Simulation summary

Q: What does PET-MAD-S 1.6 (machine-learned potential) give for Hg3WN4 [I-42m, no. 121]?
A: The formation energy is 0.44 eV/atom.

Q: What does DFT (r2SCAN) give for Ca6S5Se [C2/m] (at 2 GPa)?
A: The lowest optical phonon at the zone centre (negative if imaginary) is 133.1 cm⁻¹, the mean electronic relative permittivity is 4.740 and the long-wavelength refractive index (mean over directions) is 2.177.

Task: estimate the HSE12 result for InAl5N4As2 [R3].
Answer: calculated band gap 1.72 eV

Task: estimate the DFT (r2SCAN) result for ordered SrSi0.5Ge0.5N2 [I-4, no. 82].
Answer: mean electronic relative permittivity 4.982, long-wavelength refractive index (mean over directions) 2.232 and birefringence (extraordinary less ordinary index) -0.087

Q: What does DFT-PBEsol give for Cd2HgTe3 [Cmc21, no. 36]?
A: The volume is 34.3 Å³/atom.

Task: estimate the r²SCAN+D3(BJ) result for ordered KAl0.5Ga0.5S2 [C2, no. 5] (remark: doubtful: it includes the strain energy of another functional's geometry).
Answer: energy of mixing from KAlS2 and KGaS2 in the C2/c structure 2.346 meV/atom

Q: What does DFT (LDA) give for VRh3 [Pm-3m] (+1.2% uniaxial strain along [001]) (remark: without LO-TO splitting)?
A: The highest zone-center phonon is 238 cm-1.

Task: estimate the PET-OMat-S (machine-learned potential) result for InPbSb2 [R-3m, no. 166].
Answer: volume 30.7 Å³/atom